First-principles data

We ran LDA on tetragonal RePt3 [I4/mmm, No. 139] and found that its lowest optical phonon frequency at Γ (imaginary shown as negative) is 123.5 cm⁻¹.
We ran r²SCAN on tetragonal ordered AlP0.25As0.5Sb0.25 [P-42m, No. 111] and found that its hole conductivity effective mass (directional harmonic mean) is 0.265 m₀, its G_VRH is 42.70 GPa, its Young's modulus (Voigt–Reuss–Hill average) is 107.2 GPa, its elastic stiffness constant C11 is 112.3 GPa and its elastic stiffness constant C12 is 53.26 GPa.
We ran GGA-PBEsol on Ag2CrInO4 [C2/m] (remark: not the ground state) and found that its highest spin magnetic moment among all atomic sites is 2.536 μ_B.
We ran GGA-PBEsol on tetragonal Sr2Na2NiO2Se2 [I4/mmm, No. 139] and found that its magnetic moment per atom is 0.10 μ_B/atom.
We ran r²SCAN on CoAl2Si [P63/mmc] and found that its electronic density of states near the Fermi level (within about 0.2 eV) is 0.344 states/eV per atom.
When Cu2N2C2SO [Pm] is calculated with rVV10, the G_VRH is 5.24 GPa, the Young's modulus (Voigt–Reuss–Hill average) is 14.14 GPa, the Poisson's ratio νH in the Hill approximation is 0.349, the polycrystalline P-wave velocity is 2.776 km s⁻¹ and the transverse sound velocity vt of the polycrystalline aggregate is 1.337 km s⁻¹.
We ran HSE on orthorhombic Sr2Zn3O5 [Immm, No. 71] and found that its theoretical Eg (direct) is 2.636 eV and its hole conductivity effective mass (directional harmonic mean) is 1.234 m₀.
We ran PET-OMat-S (machine-learned potential) on rhombohedral RuCuBi2O6 [R3, No. 146] (P = 2 GPa) (remark: not the ground state) and found that its lowest optical phonon frequency at Γ (imaginary shown as negative) is 73.38 cm⁻¹.